{"formula": "180° ferroelectric domain wall parallel to (100) in the polar orthorhombic (Pca2_1) phase of ZrO2", "case": "with the tetragonal pattern kept and the polar layers shifted by half a cell, strained across the polar axis by 0% along a and +3% along b", "xc": "r2SCAN+rVV10", "remark": "not checked against measurements", "wall energy [mJ/m²]": 309, "change in polarization across the wall (with oxygen staying in its cation tetrahedron) [μC/cm²]": 97.5, "expansion across the wall [pm]": 12}
{"formula": "180° ferroelectric domain wall parallel to (100) in the polar orthorhombic (Pca2_1) phase of Hf0.5Zr0.5O2", "case": "with the tetragonal pattern kept and the polar layers in register, cations ordered in planes that alternate along a", "xc": "PBEsol", "remark": "not checked against measurements", "wall energy [mJ/m²]": 215, "barrier for the whole wall to move one step (with oxygen staying in its cation tetrahedron) [mJ/m²]": 110.8, "change in polarization across the wall (with oxygen staying in its cation tetrahedron) [μC/cm²]": 109.0}
{"formula": "180° ferroelectric domain wall parallel to (100) in the polar orthorhombic (Pca2_1) phase of HfO2", "case": "with the tetragonal pattern reversed and the polar layers in register", "xc": "r2SCAN+rVV10", "remark": "not checked against measurements", "wall energy [mJ/m²]": 268.1, "barrier for the whole wall to move one step (with oxygen crossing the cation plane) [mJ/m²]": 30.5, "field that removes the barrier for the whole wall to move at 0 K (with oxygen crossing the cation plane) [MV/cm]": 3.4, "change in polarization across the wall (with oxygen crossing the cation plane) [μC/cm²]": 136.1, "expansion across the wall [pm]": -5}